We ran Boltzmann equation in r2SCAN, with Hg's mass set to 65.4 on CuHg2AlS4 in I-4 (temperature: 300, mass of: Hg, mass: 65.4) and found that its r2SCAN Boltzmann-transport lattice thermal conductivity κ_lat at 300 K, averaged over x, y and z, with the mass of one element artificially changed is 1.53 W/m-K, its r2SCAN Boltzmann-transport lattice thermal conductivity κ_l along the best-conducting direction at 300 K after mass substitution on one element is 1.71 W/m-K, its smallest principal component of the lattice thermal conductivity tensor at 300 K from the Boltzmann transport equation with r²SCAN and a modified mass for one element is 1.44 W/m-K, its lattice thermal conductivity anisotropy κ_max/κ_min at 300 K with one element's mass changed (BTE, r2SCAN) is 1.19, its isotopically pure average lattice thermal conductivity at 300 K (r2SCAN, BTE, one element's mass changed) is 1.53 W/m-K and its average frequency-normalised phonon broadening at 300 K from Boltzmann transport in r2SCAN with a modified mass for one element is 5.20 %.

We ran Boltzmann equation in r2SCAN+rVV10, with Be's mass set to 24.3 on ordered BeTe0.75Se0.25 in P-4m2 (temperature: 300, grain: 20, mass of: Be, mass: 24.3) and found that its r2SCAN Boltzmann-transport lattice thermal conductivity κ_lat at 300 K, averaged over x, y and z, with the mass of one element artificially changed is 36.79 W/m-K, its r2SCAN Boltzmann-transport lattice thermal conductivity κ_l along the best-conducting direction at 300 K after mass substitution on one element is 40.65 W/m-K, its smallest principal component of the lattice thermal conductivity tensor at 300 K from the Boltzmann transport equation with r²SCAN and a modified mass for one element is 29.05 W/m-K, its lattice thermal conductivity anisotropy κ_max/κ_min at 300 K with one element's mass changed (BTE, r2SCAN) is 1.40, its isotopically pure average lattice thermal conductivity at 300 K (r2SCAN, BTE, one element's mass changed) is 43.42 W/m-K and its average frequency-normalised phonon broadening at 300 K from Boltzmann transport in r2SCAN with a modified mass for one element is 0.35 %.

We ran Boltzmann equation in r2SCAN, with Cu's mass set to 39.3 on chalcopyrite CuBSe2 in I-42d (temperature: 300, mass of: Cu, mass: 39.3) and found that its r2SCAN Boltzmann-transport lattice thermal conductivity κ_lat at 300 K, averaged over x, y and z, with the mass of one element artificially changed is 10.40 W/m-K, its r2SCAN Boltzmann-transport lattice thermal conductivity κ_l along the best-conducting direction at 300 K after mass substitution on one element is 10.99 W/m-K, its smallest principal component of the lattice thermal conductivity tensor at 300 K from the Boltzmann transport equation with r²SCAN and a modified mass for one element is 10.11 W/m-K, its lattice thermal conductivity anisotropy κ_max/κ_min at 300 K with one element's mass changed (BTE, r2SCAN) is 1.09, its isotopically pure average lattice thermal conductivity at 300 K (r2SCAN, BTE, one element's mass changed) is 10.85 W/m-K and its average frequency-normalised phonon broadening at 300 K from Boltzmann transport in r2SCAN with a modified mass for one element is 1.10 %.

We ran Boltzmann equation in r2SCAN, with S's mass set to 79 on Ga2GeS in I-42d (temperature: 300, mass of: S, mass: 79.0) and found that its r2SCAN Boltzmann-transport lattice thermal conductivity κ_lat at 300 K, averaged over x, y and z, with the mass of one element artificially changed is 9.20 W/m-K, its r2SCAN Boltzmann-transport lattice thermal conductivity κ_l along the best-conducting direction at 300 K after mass substitution on one element is 9.32 W/m-K, its smallest principal component of the lattice thermal conductivity tensor at 300 K from the Boltzmann transport equation with r²SCAN and a modified mass for one element is 8.95 W/m-K, its lattice thermal conductivity anisotropy κ_max/κ_min at 300 K with one element's mass changed (BTE, r2SCAN) is 1.04, its isotopically pure average lattice thermal conductivity at 300 K (r2SCAN, BTE, one element's mass changed) is 9.34 W/m-K and its average frequency-normalised phonon broadening at 300 K from Boltzmann transport in r2SCAN with a modified mass for one element is 1.36 %.

When Cd2Ge2As3P in C2 (temperature: 300, mass of: As, mass: 31.0) is calculated with Boltzmann equation in r2SCAN+rVV10, with As's mass set to 31, the r2SCAN Boltzmann-transport lattice thermal conductivity κ_lat at 300 K, averaged over x, y and z, with the mass of one element artificially changed is 9.08 W/m-K, the r2SCAN Boltzmann-transport lattice thermal conductivity κ_l along the best-conducting direction at 300 K after mass substitution on one element is 9.35 W/m-K, the smallest principal component of the lattice thermal conductivity tensor at 300 K from the Boltzmann transport equation with r²SCAN and a modified mass for one element is 8.54 W/m-K, the lattice thermal conductivity anisotropy κ_max/κ_min at 300 K with one element's mass changed (BTE, r2SCAN) is 1.09, the isotopically pure average lattice thermal conductivity at 300 K (r2SCAN, BTE, one element's mass changed) is 9.38 W/m-K and the average frequency-normalised phonon broadening at 300 K from Boltzmann transport in r2SCAN with a modified mass for one element is 0.70 %.

When MgZn2Te3 in Cc (temperature: 300, mass of: Mg, mass: 65.4) is calculated with Boltzmann equation in r2SCAN, with Mg's mass set to 65.4, the r2SCAN Boltzmann-transport lattice thermal conductivity κ_lat at 300 K, averaged over x, y and z, with the mass of one element artificially changed is 10.72 W/m-K, the r2SCAN Boltzmann-transport lattice thermal conductivity κ_l along the best-conducting direction at 300 K after mass substitution on one element is 11.41 W/m-K, the smallest principal component of the lattice thermal conductivity tensor at 300 K from the Boltzmann transport equation with r²SCAN and a modified mass for one element is 10.37 W/m-K, the lattice thermal conductivity anisotropy κ_max/κ_min at 300 K with one element's mass changed (BTE, r2SCAN) is 1.10, the isotopically pure average lattice thermal conductivity at 300 K (r2SCAN, BTE, one element's mass changed) is 10.98 W/m-K and the average frequency-normalised phonon broadening at 300 K from Boltzmann transport in r2SCAN with a modified mass for one element is 1.05 %.

We ran Boltzmann equation in r2SCAN, with Mg's mass set to 65.4 on Mg3V2O8 in Cmce (temperature: 300, mass of: Mg, mass: 65.4) and found that its r2SCAN Boltzmann-transport lattice thermal conductivity κ_lat at 300 K, averaged over x, y and z, with the mass of one element artificially changed is 7.30 W/m-K, its r2SCAN Boltzmann-transport lattice thermal conductivity κ_l along the best-conducting direction at 300 K after mass substitution on one element is 8.12 W/m-K, its smallest principal component of the lattice thermal conductivity tensor at 300 K from the Boltzmann transport equation with r²SCAN and a modified mass for one element is 6.35 W/m-K, its lattice thermal conductivity anisotropy κ_max/κ_min at 300 K with one element's mass changed (BTE, r2SCAN) is 1.28, its isotopically pure average lattice thermal conductivity at 300 K (r2SCAN, BTE, one element's mass changed) is 7.39 W/m-K and its average frequency-normalised phonon broadening at 300 K from Boltzmann transport in r2SCAN with a modified mass for one element is 1.90 %.

When ordered ZnSn0.5Si0.5Sb2 in I-4 (temperature: 300, mass of: Zn, mass: 121.8) is calculated with Boltzmann equation in r2SCAN, with Zn's mass set to 121.8, the r2SCAN Boltzmann-transport lattice thermal conductivity κ_lat at 300 K, averaged over x, y and z, with the mass of one element artificially changed is 8.34 W/m-K, the r2SCAN Boltzmann-transport lattice thermal conductivity κ_l along the best-conducting direction at 300 K after mass substitution on one element is 8.68 W/m-K, the smallest principal component of the lattice thermal conductivity tensor at 300 K from the Boltzmann transport equation with r²SCAN and a modified mass for one element is 7.67 W/m-K, the lattice thermal conductivity anisotropy κ_max/κ_min at 300 K with one element's mass changed (BTE, r2SCAN) is 1.13, the isotopically pure average lattice thermal conductivity at 300 K (r2SCAN, BTE, one element's mass changed) is 8.56 W/m-K and the average frequency-normalised phonon broadening at 300 K from Boltzmann transport in r2SCAN with a modified mass for one element is 0.93 %.

We ran Boltzmann equation in r2SCAN+rVV10, with Cu's mass set to 160 on CuAlSnSe4 in I-4 (temperature: 300, mass of: Cu, mass: 160.0) and found that its r2SCAN Boltzmann-transport lattice thermal conductivity κ_lat at 300 K, averaged over x, y and z, with the mass of one element artificially changed is 3.79 W/m-K, its r2SCAN Boltzmann-transport lattice thermal conductivity κ_l along the best-conducting direction at 300 K after mass substitution on one element is 4.04 W/m-K, its smallest principal component of the lattice thermal conductivity tensor at 300 K from the Boltzmann transport equation with r²SCAN and a modified mass for one element is 3.67 W/m-K, its lattice thermal conductivity anisotropy κ_max/κ_min at 300 K with one element's mass changed (BTE, r2SCAN) is 1.10, its isotopically pure average lattice thermal conductivity at 300 K (r2SCAN, BTE, one element's mass changed) is 3.84 W/m-K and its average frequency-normalised phonon broadening at 300 K from Boltzmann transport in r2SCAN with a modified mass for one element is 1.59 %.

We ran Boltzmann equation in r2SCAN, with Mg's mass set to 70 on ordered MgSe0.8S0.2 in Cmc21 (temperature: 300, mass of: Mg, mass: 70.0) and found that its r2SCAN Boltzmann-transport lattice thermal conductivity κ_lat at 300 K, averaged over x, y and z, with the mass of one element artificially changed is 9.35 W/m-K, its r2SCAN Boltzmann-transport lattice thermal conductivity κ_l along the best-conducting direction at 300 K after mass substitution on one element is 10.47 W/m-K, its smallest principal component of the lattice thermal conductivity tensor at 300 K from the Boltzmann transport equation with r²SCAN and a modified mass for one element is 8.09 W/m-K, its lattice thermal conductivity anisotropy κ_max/κ_min at 300 K with one element's mass changed (BTE, r2SCAN) is 1.29, its isotopically pure average lattice thermal conductivity at 300 K (r2SCAN, BTE, one element's mass changed) is 9.76 W/m-K and its average frequency-normalised phonon broadening at 300 K from Boltzmann transport in r2SCAN with a modified mass for one element is 0.94 %.

We ran Boltzmann equation in r2SCAN, with As's mass set to 31 on ZnSiAsP in I212121 (temperature: 300, mass of: As, mass: 31.0) and found that its r2SCAN Boltzmann-transport lattice thermal conductivity κ_lat at 300 K, averaged over x, y and z, with the mass of one element artificially changed is 22.75 W/m-K, its r2SCAN Boltzmann-transport lattice thermal conductivity κ_l along the best-conducting direction at 300 K after mass substitution on one element is 23.81 W/m-K, its smallest principal component of the lattice thermal conductivity tensor at 300 K from the Boltzmann transport equation with r²SCAN and a modified mass for one element is 22.20 W/m-K, its lattice thermal conductivity anisotropy κ_max/κ_min at 300 K with one element's mass changed (BTE, r2SCAN) is 1.07, its isotopically pure average lattice thermal conductivity at 300 K (r2SCAN, BTE, one element's mass changed) is 23.45 W/m-K and its average frequency-normalised phonon broadening at 300 K from Boltzmann transport in r2SCAN with a modified mass for one element is 0.74 %.

We ran Boltzmann equation in r2SCAN, with Y's mass set to 157.2 on Gd5Y3O12 in I212121 (temperature: 300, grain: 20, mass of: Y, mass: 157.2) (remark: without scattering by spins) and found that its r2SCAN Boltzmann-transport lattice thermal conductivity κ_lat at 300 K, averaged over x, y and z, with the mass of one element artificially changed is 10.91 W/m-K, its r2SCAN Boltzmann-transport lattice thermal conductivity κ_l along the best-conducting direction at 300 K after mass substitution on one element is 11.02 W/m-K, its smallest principal component of the lattice thermal conductivity tensor at 300 K from the Boltzmann transport equation with r²SCAN and a modified mass for one element is 10.80 W/m-K, its lattice thermal conductivity anisotropy κ_max/κ_min at 300 K with one element's mass changed (BTE, r2SCAN) is 1.02, its isotopically pure average lattice thermal conductivity at 300 K (r2SCAN, BTE, one element's mass changed) is 10.96 W/m-K and its lattice thermal conductivity along the a axis at 300 K from the Boltzmann transport equation in r2SCAN with the atomic mass of one element changed is 11.02 W/m-K.

When Sc3GaS6 in R3 (temperature: 300, mass of: Ga, mass: 114.8) is calculated with Boltzmann equation in r2SCAN, with Ga's mass set to 114.8, the r2SCAN Boltzmann-transport lattice thermal conductivity κ_lat at 300 K, averaged over x, y and z, with the mass of one element artificially changed is 1.21 W/m-K, the r2SCAN Boltzmann-transport lattice thermal conductivity κ_l along the best-conducting direction at 300 K after mass substitution on one element is 1.28 W/m-K, the smallest principal component of the lattice thermal conductivity tensor at 300 K from the Boltzmann transport equation with r²SCAN and a modified mass for one element is 1.17 W/m-K, the lattice thermal conductivity anisotropy κ_max/κ_min at 300 K with one element's mass changed (BTE, r2SCAN) is 1.10, the isotopically pure average lattice thermal conductivity at 300 K (r2SCAN, BTE, one element's mass changed) is 1.21 W/m-K and the average frequency-normalised phonon broadening at 300 K from Boltzmann transport in r2SCAN with a modified mass for one element is 5.14 %.

When SrPdTeO6 in P312 (temperature: 300, mass of: Sr, mass: 138.9) is calculated with Boltzmann equation in r2SCAN+rVV10, with Sr's mass set to 138.9, the r2SCAN Boltzmann-transport lattice thermal conductivity κ_lat at 300 K, averaged over x, y and z, with the mass of one element artificially changed is 9.39 W/m-K, the r2SCAN Boltzmann-transport lattice thermal conductivity κ_l along the best-conducting direction at 300 K after mass substitution on one element is 11.34 W/m-K, the smallest principal component of the lattice thermal conductivity tensor at 300 K from the Boltzmann transport equation with r²SCAN and a modified mass for one element is 5.48 W/m-K, the lattice thermal conductivity anisotropy κ_max/κ_min at 300 K with one element's mass changed (BTE, r2SCAN) is 2.07, the isotopically pure average lattice thermal conductivity at 300 K (r2SCAN, BTE, one element's mass changed) is 9.57 W/m-K and the average frequency-normalised phonon broadening at 300 K from Boltzmann transport in r2SCAN with a modified mass for one element is 0.71 %.

When ordered CuGaTe0.5S1.5 in C2 (temperature: 300, mass of: Ga, mass: 27.0) is calculated with Boltzmann equation in r2SCAN, with Ga's mass set to 27, the r2SCAN Boltzmann-transport lattice thermal conductivity κ_lat at 300 K, averaged over x, y and z, with the mass of one element artificially changed is 6.70 W/m-K, the r2SCAN Boltzmann-transport lattice thermal conductivity κ_l along the best-conducting direction at 300 K after mass substitution on one element is 7.49 W/m-K, the smallest principal component of the lattice thermal conductivity tensor at 300 K from the Boltzmann transport equation with r²SCAN and a modified mass for one element is 5.64 W/m-K, the lattice thermal conductivity anisotropy κ_max/κ_min at 300 K with one element's mass changed (BTE, r2SCAN) is 1.33, the isotopically pure average lattice thermal conductivity at 300 K (r2SCAN, BTE, one element's mass changed) is 6.76 W/m-K and the average frequency-normalised phonon broadening at 300 K from Boltzmann transport in r2SCAN with a modified mass for one element is 2.96 %.

When CuIn3P2Se2 in P-4m2 (temperature: 300, mass of: Cu, mass: 107.9) is calculated with Boltzmann equation in r2SCAN+rVV10, with Cu's mass set to 107.9, the r2SCAN Boltzmann-transport lattice thermal conductivity κ_lat at 300 K, averaged over x, y and z, with the mass of one element artificially changed is 7.39 W/m-K, the r2SCAN Boltzmann-transport lattice thermal conductivity κ_l along the best-conducting direction at 300 K after mass substitution on one element is 8.64 W/m-K, the smallest principal component of the lattice thermal conductivity tensor at 300 K from the Boltzmann transport equation with r²SCAN and a modified mass for one element is 4.89 W/m-K, the lattice thermal conductivity anisotropy κ_max/κ_min at 300 K with one element's mass changed (BTE, r2SCAN) is 1.77, the isotopically pure average lattice thermal conductivity at 300 K (r2SCAN, BTE, one element's mass changed) is 7.44 W/m-K and the average frequency-normalised phonon broadening at 300 K from Boltzmann transport in r2SCAN with a modified mass for one element is 1.91 %.

We ran Boltzmann equation in r2SCAN+rVV10, with Mg's mass set to 65.4 on BaSrMgP2 in Cmc21 (temperature: 300, mass of: Mg, mass: 65.4) and found that its r2SCAN Boltzmann-transport lattice thermal conductivity κ_lat at 300 K, averaged over x, y and z, with the mass of one element artificially changed is 2.91 W/m-K, its r2SCAN Boltzmann-transport lattice thermal conductivity κ_l along the best-conducting direction at 300 K after mass substitution on one element is 3.71 W/m-K, its smallest principal component of the lattice thermal conductivity tensor at 300 K from the Boltzmann transport equation with r²SCAN and a modified mass for one element is 2.28 W/m-K, its lattice thermal conductivity anisotropy κ_max/κ_min at 300 K with one element's mass changed (BTE, r2SCAN) is 1.63, its isotopically pure average lattice thermal conductivity at 300 K (r2SCAN, BTE, one element's mass changed) is 2.93 W/m-K and its average frequency-normalised phonon broadening at 300 K from Boltzmann transport in r2SCAN with a modified mass for one element is 1.81 %.

When ordered Mg0.5Zn0.5Te in P-4m2 (temperature: 300, mass of: Zn, mass: 112.4) is calculated with Boltzmann equation in r2SCAN+rVV10, with Zn's mass set to 112.4, the r2SCAN Boltzmann-transport lattice thermal conductivity κ_lat at 300 K, averaged over x, y and z, with the mass of one element artificially changed is 8.09 W/m-K, the r2SCAN Boltzmann-transport lattice thermal conductivity κ_l along the best-conducting direction at 300 K after mass substitution on one element is 8.64 W/m-K, the smallest principal component of the lattice thermal conductivity tensor at 300 K from the Boltzmann transport equation with r²SCAN and a modified mass for one element is 7.00 W/m-K, the lattice thermal conductivity anisotropy κ_max/κ_min at 300 K with one element's mass changed (BTE, r2SCAN) is 1.23, the isotopically pure average lattice thermal conductivity at 300 K (r2SCAN, BTE, one element's mass changed) is 8.47 W/m-K and the average frequency-normalised phonon broadening at 300 K from Boltzmann transport in r2SCAN with a modified mass for one element is 0.90 %.

When ordered Mg0.5Cd0.5SnP2 in I-4 (temperature: 300, mass of: Cd, mass: 24.3) is calculated with Boltzmann equation in r2SCAN+rVV10, with Cd's mass set to 24.3, the r2SCAN Boltzmann-transport lattice thermal conductivity κ_lat at 300 K, averaged over x, y and z, with the mass of one element artificially changed is 17.94 W/m-K, the r2SCAN Boltzmann-transport lattice thermal conductivity κ_l along the best-conducting direction at 300 K after mass substitution on one element is 18.69 W/m-K, the smallest principal component of the lattice thermal conductivity tensor at 300 K from the Boltzmann transport equation with r²SCAN and a modified mass for one element is 17.56 W/m-K, the lattice thermal conductivity anisotropy κ_max/κ_min at 300 K with one element's mass changed (BTE, r2SCAN) is 1.06, the isotopically pure average lattice thermal conductivity at 300 K (r2SCAN, BTE, one element's mass changed) is 18.93 W/m-K and the average frequency-normalised phonon broadening at 300 K from Boltzmann transport in r2SCAN with a modified mass for one element is 0.90 %.

We ran Boltzmann equation in r2SCAN, with Be's mass set to 24 on BeB2C2 in Pmmn (temperature: 300, mass of: Be, mass: 24.0) and found that its r2SCAN Boltzmann-transport lattice thermal conductivity κ_lat at 300 K, averaged over x, y and z, with the mass of one element artificially changed is 56.58 W/m-K, its r2SCAN Boltzmann-transport lattice thermal conductivity κ_l along the best-conducting direction at 300 K after mass substitution on one element is 73.80 W/m-K, its smallest principal component of the lattice thermal conductivity tensor at 300 K from the Boltzmann transport equation with r²SCAN and a modified mass for one element is 33.03 W/m-K, its lattice thermal conductivity anisotropy κ_max/κ_min at 300 K with one element's mass changed (BTE, r2SCAN) is 2.23, its isotopically pure average lattice thermal conductivity at 300 K (r2SCAN, BTE, one element's mass changed) is 61.63 W/m-K and its average frequency-normalised phonon broadening at 300 K from Boltzmann transport in r2SCAN with a modified mass for one element is 0.60 %.

We ran Boltzmann equation in r2SCAN, with Zn's mass set to 28.1 on ZnSc2O4 in Fd-3m (temperature: 300, grain: 20, mass of: Zn, mass: 28.1) and found that its r2SCAN Boltzmann-transport lattice thermal conductivity κ_lat at 300 K, averaged over x, y and z, with the mass of one element artificially changed is 17.37 W/m-K, its r2SCAN Boltzmann-transport lattice thermal conductivity κ_l along the best-conducting direction at 300 K after mass substitution on one element is 17.37 W/m-K, its smallest principal component of the lattice thermal conductivity tensor at 300 K from the Boltzmann transport equation with r²SCAN and a modified mass for one element is 17.37 W/m-K, its lattice thermal conductivity anisotropy κ_max/κ_min at 300 K with one element's mass changed (BTE, r2SCAN) is 1.00, its isotopically pure average lattice thermal conductivity at 300 K (r2SCAN, BTE, one element's mass changed) is 17.47 W/m-K and its average frequency-normalised phonon broadening at 300 K from Boltzmann transport in r2SCAN with a modified mass for one element is 1.73 %.

We ran Boltzmann equation in r2SCAN, with Si's mass set to 72.6 on TiSi2O6 in C2/c (temperature: 300, mass of: Si, mass: 72.6) and found that its r2SCAN Boltzmann-transport lattice thermal conductivity κ_lat at 300 K, averaged over x, y and z, with the mass of one element artificially changed is 9.92 W/m-K, its r2SCAN Boltzmann-transport lattice thermal conductivity κ_l along the best-conducting direction at 300 K after mass substitution on one element is 13.54 W/m-K, its smallest principal component of the lattice thermal conductivity tensor at 300 K from the Boltzmann transport equation with r²SCAN and a modified mass for one element is 8.10 W/m-K, its lattice thermal conductivity anisotropy κ_max/κ_min at 300 K with one element's mass changed (BTE, r2SCAN) is 1.67, its isotopically pure average lattice thermal conductivity at 300 K (r2SCAN, BTE, one element's mass changed) is 9.98 W/m-K and its average frequency-normalised phonon broadening at 300 K from Boltzmann transport in r2SCAN with a modified mass for one element is 1.30 %.

When kesterite Ag2ZnGeS4 in I-4 (temperature: 300, mass of: S, mass: 127.6) is calculated with Boltzmann equation in r2SCAN+rVV10, with S's mass set to 127.6, the r2SCAN Boltzmann-transport lattice thermal conductivity κ_lat at 300 K, averaged over x, y and z, with the mass of one element artificially changed is 0.64 W/m-K, the r2SCAN Boltzmann-transport lattice thermal conductivity κ_l along the best-conducting direction at 300 K after mass substitution on one element is 0.69 W/m-K, the smallest principal component of the lattice thermal conductivity tensor at 300 K from the Boltzmann transport equation with r²SCAN and a modified mass for one element is 0.55 W/m-K, the lattice thermal conductivity anisotropy κ_max/κ_min at 300 K with one element's mass changed (BTE, r2SCAN) is 1.26, the isotopically pure average lattice thermal conductivity at 300 K (r2SCAN, BTE, one element's mass changed) is 0.65 W/m-K and the average frequency-normalised phonon broadening at 300 K from Boltzmann transport in r2SCAN with a modified mass for one element is 5.64 %.

When ordered LiIn0.5Al0.5Te2 in I-4 (temperature: 300, mass of: Li, mass: 63.5) is calculated with Boltzmann equation in r2SCAN, with Li's mass set to 63.5, the r2SCAN Boltzmann-transport lattice thermal conductivity κ_lat at 300 K, averaged over x, y and z, with the mass of one element artificially changed is 3.20 W/m-K, the r2SCAN Boltzmann-transport lattice thermal conductivity κ_l along the best-conducting direction at 300 K after mass substitution on one element is 3.72 W/m-K, the smallest principal component of the lattice thermal conductivity tensor at 300 K from the Boltzmann transport equation with r²SCAN and a modified mass for one element is 2.94 W/m-K, the lattice thermal conductivity anisotropy κ_max/κ_min at 300 K with one element's mass changed (BTE, r2SCAN) is 1.26, the isotopically pure average lattice thermal conductivity at 300 K (r2SCAN, BTE, one element's mass changed) is 3.25 W/m-K and the average frequency-normalised phonon broadening at 300 K from Boltzmann transport in r2SCAN with a modified mass for one element is 1.35 %.

When In2AlSb3 in I-4m2 (temperature: 300, mass of: Al, mass: 62.0) is calculated with Boltzmann equation in r2SCAN+rVV10, with Al's mass set to 62, the r2SCAN Boltzmann-transport lattice thermal conductivity κ_lat at 300 K, averaged over x, y and z, with the mass of one element artificially changed is 11.38 W/m-K, the r2SCAN Boltzmann-transport lattice thermal conductivity κ_l along the best-conducting direction at 300 K after mass substitution on one element is 12.97 W/m-K, the smallest principal component of the lattice thermal conductivity tensor at 300 K from the Boltzmann transport equation with r²SCAN and a modified mass for one element is 8.19 W/m-K, the lattice thermal conductivity anisotropy κ_max/κ_min at 300 K with one element's mass changed (BTE, r2SCAN) is 1.58, the isotopically pure average lattice thermal conductivity at 300 K (r2SCAN, BTE, one element's mass changed) is 11.43 W/m-K and the average frequency-normalised phonon broadening at 300 K from Boltzmann transport in r2SCAN with a modified mass for one element is 0.80 %.

We ran Boltzmann equation in r2SCAN, with Si's mass set to 72.6 on BaSiO3 in R-3m (temperature: 300, mass of: Si, mass: 72.6) and found that its r2SCAN Boltzmann-transport lattice thermal conductivity κ_lat at 300 K, averaged over x, y and z, with the mass of one element artificially changed is 3.30 W/m-K, its r2SCAN Boltzmann-transport lattice thermal conductivity κ_l along the best-conducting direction at 300 K after mass substitution on one element is 4.00 W/m-K, its smallest principal component of the lattice thermal conductivity tensor at 300 K from the Boltzmann transport equation with r²SCAN and a modified mass for one element is 2.95 W/m-K, its lattice thermal conductivity anisotropy κ_max/κ_min at 300 K with one element's mass changed (BTE, r2SCAN) is 1.36, its isotopically pure average lattice thermal conductivity at 300 K (r2SCAN, BTE, one element's mass changed) is 3.31 W/m-K and its average frequency-normalised phonon broadening at 300 K from Boltzmann transport in r2SCAN with a modified mass for one element is 4.67 %.

We ran Boltzmann equation in r2SCAN, with Hf's mass set to 91.2 on HfTiInN in P-3m1 (temperature: 300, mass of: Hf, mass: 91.2) (remark: without scattering by electrons; metallic, and in good metals electrons carry most of the heat; the lattice part leaves out scattering by electrons, so may be too high) and found that its r2SCAN Boltzmann-transport lattice thermal conductivity κ_lat at 300 K, averaged over x, y and z, with the mass of one element artificially changed is 15.81 W/m-K, its r2SCAN Boltzmann-transport lattice thermal conductivity κ_l along the best-conducting direction at 300 K after mass substitution on one element is 20.68 W/m-K, its smallest principal component of the lattice thermal conductivity tensor at 300 K from the Boltzmann transport equation with r²SCAN and a modified mass for one element is 6.08 W/m-K, its lattice thermal conductivity anisotropy κ_max/κ_min at 300 K with one element's mass changed (BTE, r2SCAN) is 3.40, its isotopically pure average lattice thermal conductivity at 300 K (r2SCAN, BTE, one element's mass changed) is 16.13 W/m-K and its lattice thermal conductivity along the a axis at 300 K from the Boltzmann transport equation in r2SCAN with the atomic mass of one element changed is 20.68 W/m-K.

When BaSr3Zr4O12 in Pm (temperature: 300, mass of: Ba, mass: 87.6) is calculated with Boltzmann equation in r2SCAN, with Ba's mass set to 87.6, the r2SCAN Boltzmann-transport lattice thermal conductivity κ_lat at 300 K, averaged over x, y and z, with the mass of one element artificially changed is 2.60 W/m-K, the r2SCAN Boltzmann-transport lattice thermal conductivity κ_l along the best-conducting direction at 300 K after mass substitution on one element is 2.74 W/m-K, the smallest principal component of the lattice thermal conductivity tensor at 300 K from the Boltzmann transport equation with r²SCAN and a modified mass for one element is 2.40 W/m-K, the lattice thermal conductivity anisotropy κ_max/κ_min at 300 K with one element's mass changed (BTE, r2SCAN) is 1.14, the isotopically pure average lattice thermal conductivity at 300 K (r2SCAN, BTE, one element's mass changed) is 2.61 W/m-K and the average frequency-normalised phonon broadening at 300 K from Boltzmann transport in r2SCAN with a modified mass for one element is 3.71 %.

We ran Boltzmann equation in r2SCAN+rVV10, with I's mass set to 79.9 on Nd2GeI2 in P-3m1 (temperature: 300, mass of: I, mass: 79.9) and found that its r2SCAN Boltzmann-transport lattice thermal conductivity κ_lat at 300 K, averaged over x, y and z, with the mass of one element artificially changed is 5.30 W/m-K, its r2SCAN Boltzmann-transport lattice thermal conductivity κ_l along the best-conducting direction at 300 K after mass substitution on one element is 7.46 W/m-K, its smallest principal component of the lattice thermal conductivity tensor at 300 K from the Boltzmann transport equation with r²SCAN and a modified mass for one element is 1.00 W/m-K, its lattice thermal conductivity anisotropy κ_max/κ_min at 300 K with one element's mass changed (BTE, r2SCAN) is 7.49, its isotopically pure average lattice thermal conductivity at 300 K (r2SCAN, BTE, one element's mass changed) is 5.40 W/m-K and its average frequency-normalised phonon broadening at 300 K from Boltzmann transport in r2SCAN with a modified mass for one element is 0.73 %.

We ran Boltzmann equation in r2SCAN+rVV10, with Mg's mass set to 112.4 on ordered Mg0.5Cd0.5Se in P-4m2 (temperature: 300, mass of: Mg, mass: 112.4) and found that its r2SCAN Boltzmann-transport lattice thermal conductivity κ_lat at 300 K, averaged over x, y and z, with the mass of one element artificially changed is 8.28 W/m-K, its r2SCAN Boltzmann-transport lattice thermal conductivity κ_l along the best-conducting direction at 300 K after mass substitution on one element is 8.39 W/m-K, its smallest principal component of the lattice thermal conductivity tensor at 300 K from the Boltzmann transport equation with r²SCAN and a modified mass for one element is 8.06 W/m-K, its lattice thermal conductivity anisotropy κ_max/κ_min at 300 K with one element's mass changed (BTE, r2SCAN) is 1.04, its isotopically pure average lattice thermal conductivity at 300 K (r2SCAN, BTE, one element's mass changed) is 8.56 W/m-K and its average frequency-normalised phonon broadening at 300 K from Boltzmann transport in r2SCAN with a modified mass for one element is 2.05 %.

When wurtzite-derived Zn2PN3 (temperature: 300, mass of: Zn, mass: 24.3) is calculated with Boltzmann equation in r2SCAN, with Zn's mass set to 24.3, the r2SCAN Boltzmann-transport lattice thermal conductivity κ_lat at 300 K, averaged over x, y and z, with the mass of one element artificially changed is 42.26 W/m-K, the r2SCAN Boltzmann-transport lattice thermal conductivity κ_l along the best-conducting direction at 300 K after mass substitution on one element is 48.17 W/m-K, the smallest principal component of the lattice thermal conductivity tensor at 300 K from the Boltzmann transport equation with r²SCAN and a modified mass for one element is 39.27 W/m-K, the lattice thermal conductivity anisotropy κ_max/κ_min at 300 K with one element's mass changed (BTE, r2SCAN) is 1.23, the isotopically pure average lattice thermal conductivity at 300 K (r2SCAN, BTE, one element's mass changed) is 43.05 W/m-K and the average frequency-normalised phonon broadening at 300 K from Boltzmann transport in r2SCAN with a modified mass for one element is 0.85 %.

When ordered MgTe0.25Se0.75 in R3m (temperature: 300, mass of: Mg, mass: 65.4) is calculated with Boltzmann equation in r2SCAN+rVV10, with Mg's mass set to 65.4, the r2SCAN Boltzmann-transport lattice thermal conductivity κ_lat at 300 K, averaged over x, y and z, with the mass of one element artificially changed is 8.88 W/m-K, the r2SCAN Boltzmann-transport lattice thermal conductivity κ_l along the best-conducting direction at 300 K after mass substitution on one element is 10.00 W/m-K, the smallest principal component of the lattice thermal conductivity tensor at 300 K from the Boltzmann transport equation with r²SCAN and a modified mass for one element is 6.65 W/m-K, the lattice thermal conductivity anisotropy κ_max/κ_min at 300 K with one element's mass changed (BTE, r2SCAN) is 1.50, the isotopically pure average lattice thermal conductivity at 300 K (r2SCAN, BTE, one element's mass changed) is 9.29 W/m-K and the average frequency-normalised phonon broadening at 300 K from Boltzmann transport in r2SCAN with a modified mass for one element is 0.90 %.